Simulation summary

r2SCAN predicts that Ti2CO in I41/amd has a density of 5.16 g/cc, an energy relative to competing phases of 25 meV/atom, a cohesive energy E_c of 6.89 eV atom⁻¹ and a total density of states (TDOS) at E_F of 0.38 per eV per atom.
r2SCAN gives a dilute solid solution of oxygen in BaGeC in Cmcm a heat of solution of oxygen on the carbon sublattice of 2.39 eV, an E_sol(O_C) at the solubility limit of 6.87 eV and a ΔV per O-for-C substitution of 0.5 Å^3.
r2SCAN gives AlPd4MgLi4 in Cmmm a bulk elastic modulus of 45 GPa.
r2SCAN+rVV10 predicts that Sn3Al2PbAg2S8 in P21 has a density of 4.79 g/cc, an energy relative to competing phases of 40 meV/atom and a cohesive energy E_c of 3.94 eV atom⁻¹.
HSE06 predicts that Tl3VO4 in I-43m has a theoretical min. direct gap of 3.58 eV and a theoretical energy gap including spin-orbit interaction of 2.76 eV.
r2SCAN+rVV10 predicts that Rh14KTe2 in P4/mmm has a bulk elastic modulus of 112 GPa.
r2SCAN+U gives PdFe8Ba7As16O44 in Pm a site magnetic moment (max.) of 3.73 Bohr magnetons, a saturation magnetic polarisation J_s of 0.00 T and a ferromagnetic stabilization energy relative to the lowest competing magnetic order of -176 meV per magnetic atom.
r2SCAN predicts that Au2Ag2Ta3 in I4/mmm has a mean atomic volume of 17.5 Å³ per atom.